- InMnNO (Pmc2₁): HSE06 (remark: not the ground state) energy of formation -0.8 eV/atom
- Pb4SSe2Te (R3m): r2SCAN energy of formation -0.6 eV/atom
- HfZr₃N₄ (hafnium zirconium nitride) (Pmmm): LDA (remark: doubtful: it includes the strain energy of another functional's geometry) energy of formation -2.2 eV/atom
- TiMo₂Sn intermetallic (Ama2): r2SCAN energy of formation -0.2 eV/atom